rock salt Al0.67Sc0.33N with Zn on 4.17% of the cation sites and Si on 4.17% of the cation sites, stress-free, one quasi-random Al28Sc16Si2Zn2N48 cell / r2SCAN+rVV10 / effective coordination number of Al 5.8 / average first-shell bond length of Al 2.064 Å / effective coordination number of Sc 5.9 / average first-shell bond length of Sc 2.163 Å / effective coordination number of Zn 5.8 / average first-shell bond length of Zn 2.173 Å